Compound; Symmetry; System; expt.; Method; Remark; Result
Hf2ZrTiS8; P-42m; at 5 GPa; -; GLLB-SC; doubtful; harmonic average of the effective mass of holes over crystal directions 1.421 m₀
Sr2BiNbO6; Amm2; -; -; r²SCAN+rVV10; -; harmonic average of the effective mass of holes over crystal directions 1.288 m₀
Sr2MnO4; I4/mmm; -; ordered moment = 2.42 μB (K2NiF4 type, for Mn, along c, neutron diffraction); DFT-LDA; -; "harmonic average of the effective mass of holes over crystal directions 2.932 m₀; maximum spin magnetic moment on a single atom 2.398 Bohr magnetons"
La3YO6; P3m1; -; -; DFT (PBE); doubtful; harmonic average of the effective mass of holes over crystal directions 2.507 m₀
ZrS2; Pca21; -0.75% uniaxial strain along [100]; -; GFN1-xTB (tight binding); -; "harmonic average of the effective mass of holes over crystal directions 0.782 m₀; energy relative to the unstrained structure 0.346 meV/atom; uniaxial stress (+ tensile, − compressive) -0.715 GPa"
Zn3Pb5O8; P4mm; -; -; PBE+D3(BJ); -; harmonic average of the effective mass of holes over crystal directions 0.743 m₀
PbGe3O8; Cmmm; -; -; DFT (PBEsol); doubtful: the gap is so narrow that the bands may be inverted; harmonic average of the effective mass of holes over crystal directions 1.447 m₀
zinc-blende Si0.5Ge0.5; F-43m; -0.75% isotropic strain within the (001) plane; -; WC; -; harmonic average of the effective mass of holes over crystal directions 0.129 m₀